Calculated properties

r²SCAN gives ZnCo2Sc6 (space group Immm, #71) an E_form of -0.20 eV/atom.
r2SCAN+rVV10 predicts that NpPb2CsCl8 (space group P-1, #2) has a magnetization of 0.12 T.